Computed values

Calculations on the reaction C3H9OSi* + H* → C3H10OSi at a full inhibitor layer of (dimethylamino)trimethylsilane (bound by SiMe3(NMe2) + H* → SiC3H9* + C2H7N; 2.7 per nm²) on amorphous Al2O3 film surface with an areal OH density of 7.2/nm² (slab cell with a surface area of 1.11 nm²) with transition-state theory on ωB97M-V//r2SCAN+rVV10 (remark: r2SCAN+rVV10 missed its lab check on layers' densities and losses; one patch of a glass that a learned potential made; the slab has a lower form) yield a log10 of the site-normalised net rate (s⁻¹) at 150 °C, parallel reactions not considered of 0.2, a log10 of the site-normalised net rate (s⁻¹) at 250 °C, parallel reactions not considered of 3.8, a log10 of the site-normalised net rate (s⁻¹) at 350 °C, parallel reactions not considered of 6.3 and a log10 of the site-normalised net rate (s⁻¹) at 450 °C, parallel reactions not considered of 8.0.
With PBEsol on r2SCAN geometries, we obtain for aluminum diffusing by the vacancy mechanism in tetragonal dimolybdenum nitride in I41/amd (replacing molybdenum, with a molybdenum-site vacancy as its partner) (remark: the same calculation in r2SCAN missed its lab check; the host's order may not be its lowest; the perfect host can distort, which makes this less sure; may not be converged with the cell's size) an activation energy of diffusion at a fixed vacancy concentration of 2.77 eV.
With LAK on r2SCAN geometries, we obtain for an In atom (bonded to 5 O at 2.03 to 2.42 Å) in reduced-density amorphous InGaZnO4 (ρ = 5.24 g cm⁻³) (melt-quench model no. 2, without defects) (remark: such values missed their lab check, which had only other elements; a learned potential made the glass) a nuclear quadrupole interaction constant C_Q(¹¹⁵In) of -315 MHz.
Calculations on the cleavage of the Si-N bond in Si(NH2)F2-NH2 (a Si3N4 model cluster) by aqueous F⁻ (microsolvated by 3 extra waters, 1 mol/L etchant, associative route) with DLPNO-CCSD(T)/CBS//B3LYP-D4 plus ωB97M-V/SMD solvation (remark: this method missed its lab check) yield a ΔG (separated reactants → TS4, Si–F bond forms, T = 25 °C) of 33.8 kJ mol⁻¹, a ΔG(INT4) vs. separated reactants (adduct, 25 °C) of -8.9 kJ mol⁻¹, a G_rel (TS5, H transfer, 25 °C, zero at separated reactants) of -3.8 kJ mol⁻¹, a relative free energy ΔG of the adduct IM5 at 25 °C (separated reactants taken as zero) of -12.4 kJ mol⁻¹, a Gibbs energy of the sixth transition state relative to the separated reactants (H transfer, 25 °C) of 5.9 kJ/mol and a Gibbs free energy of intermediate 6 (adduct) relative to the separated reactants at 25 °C of 3.5 kJ mol⁻¹.
Calculations on polar orthorhombic ZrO2 (space group Pca2_1) with 3.12% of the cations replaced by Lu and 3.12% by Ta (stress-free, one Zr30LuTaO64 SQS, monodomain, 1 = long axis, 3 = polarization direction with fluorite as the nonpolar reference) with DFT (r2SCAN) (remark: not checked against measurements) yield a piezo coefficient d33 of -1.9 pm/V, a piezo coefficient d31 of -4.3 pm/V, a piezo coefficient d32 of -2.8 pm/V, a piezo coefficient d15 of -3.8 pm/V, a piezo coefficient d24 of 8.7 pm/V and a d33,f (clamped film, along c) of -3.95 pm/V.
With binary-encounter-Bethe (BEB) theory on Hartree-Fock orbitals with an ωB97M-V threshold, we obtain for gaseous SnMe3(OiPr) (name: isopropoxotrimethyltin) (remark: not checked against measurements) a total ionisation cross section σ_ion for 70 eV electrons of 21.9 Å², a total ionisation cross section σ_ion for 100 eV electrons of 21.4 Å², a total ionisation cross section σ_ion for 200 eV electrons of 16.9 Å², a total ionisation cross section σ_ion for 500 eV electrons of 9.87 Å² and a total ionisation cross section σ_ion for 1000 eV electrons of 5.97 Å².
Calculations on the reaction Ru(C6H6)(chd)* → Ru(C6H6)* + chd* on Ru(10-15) (chd: 1,3-cyclohexadiene) with optB88-vdW//rev-vdW-DF2 (remark: this method puts whole depositions too far uphill) yield a Δ_rE for separately adsorbed species of -2.32 eV.
Calculations on near-interfacial V_O in an amorphous Al2O3/SiO2 bilayer, both layers amorphous (layer: amorphous Al2O3, distance from interface 2: 0.5 Å, bonded atoms: 3 Al) with HISS (remark: one site in one model; includes a wider rearrangement of the stack; not converged with the cell's size; a lower structure may be missing; the same calculation in HSE06 missed its lab check) yield a thermodynamic charge-state transition energy (+2/0) measured from the valence band top of amorphous Al2O3 of 4.11 eV.
With DD-RSH-CAM, we obtain for Re on Zr's site in monoclinic ZrO2 in P21/c (remark: spin-orbit coupling matters here, and is left out; less sure for a partly filled d or f shell) a (2+/3+) charge transition level above the VBM of 1.97 eV, a (2+/3+) charge transition level below the CBM of 4.32 eV, a (1+/2+) charge transition level above the VBM of 2.39 eV, a (1+/2+) charge transition level below the CBM of 3.89 eV, a (0/1+) charge transition level above the VBM of 3.32 eV and a (0/1+) charge transition level below the CBM of 2.97 eV.
With ωB97M-V//ωB97X-D3(BJ), we obtain for the gas-phase dissociative electron attachment e⁻ + SbMe → Sb⁻ + CH3 (remark: not checked against measurements) a 0 K thermochemical limit for the reaction of 1.05 eV.
With r2SCAN+rVV10, we obtain for the reaction Hf(NMe2)4 → HfC8H24N4(H)* (in which the surface's O-H bond parts, with what it took from the surface in brackets; Hf(NMe2)4 = tetrakis(dimethylamido)hafnium) at a full inhibitor layer of trimethoxy(phenyl)silane (bound by SiPh(OMe)3 + H* → SiC8H11O2* + CH4O; 2.5 per nm²) on amorphous HfO2 film surface with an areal OH density of 6.7/nm² (slab cell with a surface area of 1.19 nm²) (remark: a surface atom is drawn up, over an unknown barrier; an unconfirmed saddle; one patch of a glass that a learned potential made) a Bader atomic charge of the O atom taking part in the reaction, at the transition state of -1.44 e, a Bader atomic charge of the H atom taking part in the reaction, at the transition state of 0.56 e and a Bader atomic charge of the N atom taking part in the reaction, at the transition state of -1.21 e.
With PBE0-D3(BJ)//ωB97X-D3(BJ), we obtain for the gas-phase dissociative ionization e⁻ + SiH3(nPr) → SiH3 + nPr⁺ (rearranged) + 2 e⁻ (remark: not checked against measurements) a 0 K thermochemical limit for the reaction of 10.65 eV.
With PBEsol (partly with r2SCAN force constants) + T-matrix and Boltzmann transport, we obtain for Ga_In in bixbyite indium oxide in Ia-3 (In site with S6 symmetry, neutral charge state) (remark: the same calculation in r2SCAN missed its lab check) a κ_L at room temperature with 1 × 10¹⁷ defects/cm³ of 12.8 W m-1 K-1, a κ_lat(300 K) at a defect concentration of 1×10¹⁸ cm⁻³ of 12.8 W m-1 K-1, a lattice thermal conductivity at room temperature for a defect concentration of 1 × 10¹⁹ cm⁻³ of 12.8 W m-1 K-1, a κ_latt(300 K) at a defect concentration of 1×10²⁰ cm⁻³ of 12.4 W m-1 K-1 and a κ_ph (T = 300 K, n_def = 1 × 10²¹ cm⁻³) of 10.5 W m-1 K-1.
With PBEsol on HSE06 geometries, we obtain for an O vacancy (charge 0; 2.7 Å into the amorphous SiO2 from the interface; nearest its centre are Si at 1.4 Å, Si at 1.5 Å and O at 2.4 Å) in a stack of layer of SiO2 on top of Si3N4 (remark: atoms' shifts narrowly missed their lab check; one small model of the interface) a defect-induced O 1s XPS binding energy shift in the initial-state approximation, averaged over 2 atoms located 3.8 Å from the center of the defect of 0.03 eV, a defect-induced initial-state Si 2p CLS of a single atom at 3.9 Å from the centre of the defect of 0.08 eV and a defect-induced initial-state O 1s CLS of a single atom at 3.9 Å from the centre of the defect of 0.05 eV.
With r2SCAN+rVV10, we obtain for an adatom of Cl on free-standing monolayer 2H-WSe2 (remark: not checked against measurements) a binding energy of the free neutral atom to the sheet (positive if bound) of 0.98 eV.
Calculations on Yb-doped Pbcn HfO2 (6.25 cat.% Yb) with compensating O vacancies on 1.56% of O sites (stress-free, Hf30Yb2O63 SQS supercell, one configuration) with r2SCAN+rVV10 (remark: not checked against measurements) yield an energy relative to the polar o-phase (Pca2_1) of 87.9 meV per formula unit.
With r2SCAN-D4//ωB97X-D3(BJ), we obtain for gaseous Mo(C4H6)(CO)2 (name: (butadiene)dicarbonylmolybdenum) (remark: not checked against measurements; a ground state's spin is unsure) an AIE of 7.21 eV.
Calculations on an In atom (bonded to 4 O; 3.60 Å from the defect) at an O vacancy (charge 0; the missing O was bonded to 1 Ga and 2 Zn; nearest metals Ga at 1.6 Å, Zn at 1.7 Å, Zn at 1.7 Å, Zn at 3.0 Å and Zn at 3.2 Å) in a-InGaZnO (In:Ga:Zn = 5:1:3) with DFT (r2SCAN) (remark: such values missed their lab check, which had only other elements; a learned potential made the glass) yield a nuclear quadrupole interaction constant C_Q(¹¹⁵In) of -289 MHz and an asymmetry parameter η of the electric field gradient tensor of 0.65.
Calculations on V_O with 2 added H near the a-HfO2/a-In2O3 interface (0.6 Å into the a-In2O3 from interface 1) with HISS (remark: one site in one model; one charge is only metastable; the glass itself may hold the carrier; the passivant doesn't stay bonded at the defect; includes a wider rearrangement of the stack; the same calculation in HSE06 missed its lab check) yield a thermodynamic charge-state transition energy (+4/+2) measured from the valence band top of amorphous In2O3 of 3.82 eV.
Calculations on the gas-phase reaction RuOF4 → RuF4 + O with a collision-limit estimate on r2SCAN-D4//PBE0-D3(BJ) with Lindemann falloff (remark: not checked against measurements; the products need a change of spin) yield a log10 of the upper-bound rate coefficient in s⁻¹ (300 °C, 100 Pa N2 buffer gas) of -15.8.
Calculations on SrHfO3 with the perovskite structure ((111) layer biaxially strained by +2%, P21/c space group) with DFT (LDA) (remark: not checked against measurements) yield a strain energy E_strain relative to the zero-stress cell of 45.5 meV per formula unit and an in-plane stress (σ_xx + σ_yy)/2 (tensile positive) of 5.7 GPa.
Calculations on La_Zr in the TiN(001)/m-ZrO2(010)/TiN(001) stack (interface #1, 2.7 Å from the electrode's outermost atomic layer, first shell of 1 N and 6 O, 9.2×10¹³/cm²) with LAK (remark: one site in one model; only its sign was checked against measurements) yield an electron barrier shift (positive for an increase in effective work function) of 0.02 eV.
With binary-encounter-Bethe (BEB) theory on Hartree-Fock orbitals with an ωB97M-V threshold, we obtain for gaseous TiF4(CO) (name: carbonyltetrafluorotitanium) (remark: not checked against measurements; its ionization threshold is unsure; Hartree-Fock's electronic state may differ from DFT's) an electron-impact ionization rate constant (Maxwellian EEDF, T_e = 2 eV) of 1.1e-17 m³/s, an electron-impact ionization rate constant (Maxwellian EEDF, T_e = 3 eV) of 2.3e-16 m³/s, an electron-impact ionization rate constant (Maxwellian EEDF, T_e = 5 eV) of 3.2e-15 m³/s and an electron-impact ionization rate constant (Maxwellian EEDF, T_e = 10 eV) of 3.1e-14 m³/s.
With DFT (r2SCAN), we obtain for an H at an O vacancy site in amorphous In Zn oxide with In and Zn in the atomic ratio 1:1 (two H–Zn bonds (1.62 Å, 1.85 Å), first O neighbour of H at 2.73 Å, defect in the -1 charge state) (remark: a learned potential made the glass; this method's wavenumbers just missed their lab check) a frequency of the highest harmonic H mode of 1541 cm-1 and a net Bader charge of H of -0.44 e.